DFT results

Task: estimate the DFT (r2SCAN) result for Fe substituting for Al at the (112) antiphase boundary in cubic nickel monoaluminide (space group Pm-3m) (displacement vector 1/2[11-1]) (remark: this method probably overstates the magnetism).
Answer: QTAIM charge of Fe in the site adjacent to the fault plane -0.13 e, shortest interatomic distance from Fe at the site adjacent to the fault plane (closest site) 2.428 angstrom, Bader charge of Fe far from the fault 0.39 e, distance between Fe and its closest neighboring atom, far from the fault 2.473 angstrom and V_rel (far from the fault) -0.5 Å³

Task: estimate the r²SCAN+rVV10 result for the Mo_5 cluster on a 1T-PtSe2 monolayer (lowest-energy 3D or upright configuration).
Answer: shortest Mo-Mo internuclear distance in the cluster 2.27 angstrom, shortest bond length to surface Se 2.51 angstrom, cluster charge by Bader (QTAIM) partitioning 1.46 e, Hirshfeld-partitioned net spin moment on the supported cluster 1.8 μ_B and binding energy of the cluster to the surface, relative to the free cluster in the same frozen geometry (positive if bound) 5.79 eV

Q: What does DFT (r2SCAN) give for In-doped rocksalt ZnO with In on 4.17% of cation sites and charge-compensating cation vacancies on 2.08% (unstressed, disorder represented by a single Zn45In2O48 quasirandom cell) (remark: the same calculation in r2SCAN+rVV10 missed its lab check)?
A: The relative energy with respect to the wurtzite phase is 162.2 meV per formula unit.

Task: estimate the rev-vdW-DF2//r²SCAN+rVV10 result for the reaction O-AlMe(OiPr)* + H → O-Al(OiPr)(CH2)* + H2 (hydrogen abstraction by a radical; following O-H* + AlMe2(OiPr) → O-AlMe(OiPr)* + CH4; the grafted Al is bonded to one O and one OH of the surface) on α-cristobalite SiO2(101) with 4.9 single silanols per nm² (1.63 nm² cell) (remark: not checked against measurements).
Answer: forward reaction barrier from the adsorbed state 0.11 eV, saddle-point energy relative to the separated reactants 0.02 eV, reverse barrier from the adsorbed products 0.31 eV and effective energy barrier including the desorption step (largest climb from any state to any later state) 0.11 eV